DFT results

r2SCAN meta-GGA run on B2AsN in P-4m2 finished: cell volume per atom = 9.6 Å3/atom
DFT (PBEsol) run on NbW in P4/nmm, 2 + 2 superlattice finished: electrical resistivity at 300 K = 4.6 uOhm cm
MACE-MPA-0 (machine-learned potential) run on MoV2 in Fd-3m (remark: without LO-TO splitting) finished: highest-frequency Γ mode without LO–TO splitting = 227 1/cm
PET-OMAD-S (machine-learned potential) run on Cu3VSe4 in P-43m finished: cell volume per atom = 20.9 Å3/atom